monoclinic HfO2 in P21/c, Os on Hf's site, charge -3, spin 1/2, about C1 symmetry, nucleus: Hf with 7 O at 2.06 to 2.32 Å and 1 Os at 2.62 Å, 2.62 Å from the atom with the most spin by hybrid DFT (HSE06) (remark: hardly checked against measurements for such a metal; this charge is never the stable one; the isotropic part lacks core polarization) => principal component of A(¹⁷⁷Hf) with the smallest absolute value -10.0 MHz, ¹⁷⁷Hf principal hyperfine coupling constant (middle by magnitude) -10.5 MHz, largest-magnitude principal value of the ¹⁷⁷Hf hyperfine tensor -12.7 MHz